When CoBO3 in R-3c, rhombohedral is calculated with r2SCAN meta-GGA, the volume is 7.8 Å3/atom.